pyrochlore In2Mn2O7, temperature: 300, mass of: In, mass: 29.0
functional: Boltzmann equation in r2SCAN, with In's mass set to 29
remark: without scattering by spins
lattice thermal conductivity along b at 300 K by the Boltzmann equation in r2SCAN, with one element's mass changed: 4.80 W/(m K)
lattice thermal conductivity along c at 300 K by the Boltzmann equation in r2SCAN, with one element's mass changed: 4.80 W/(m K)

ordered Mg0.5Zn0.5S (Pmn21)
functional: r2SCAN
volume: 21.1 Å³ per atom

CoCu2O3 (Pmmn)
functional: r2SCAN
bulk modulus: 117 GPa

IrSnCa2O6 (P21/c), gap: own, wavelength: 248, period: 100, width: 30, height: 150
functional: r2SCAN with the gap of VASP's r2SCAN, with independent particles
film's refractive index n at 248 nm: 2.57
film's extinction coefficient k at 248 nm: 0.65

Sm2PdP2 (P63/mmc)
functional: r2SCAN
formation energy: -1.57 eV per atom

Hf2CrO6 (P-1)
functional: r2SCAN+U
bulk modulus: 232 GPa

monoclinic Al2SrO4
functional: r2SCAN0
formation energy: -3.38 eV per atom
expt.: formation enthalpy = -2338.9 kJ/mol (α, 298 K)

Zn2CaAs2 (P-3m1)
functional: r2SCAN+rVV10
density: 5.19 g/cm³
energy above competing phases: -95 meV/atom
cohesive energy: 3.14 eV/atom
expt.: density = 5.06 g/cm³ (CaAl2Si2 type, X-ray density, X-ray diffraction)